Simulation summary

HSEsol gives an O-on-N substitution (next to 3 Cr and 3 Ti) in CrTi₂ZrN₄ in No. 160 (1-in-16 replacement) a cell spin magnetic moment of 8.084 μB and a max. atomic spin moment ms of 2.381 μB.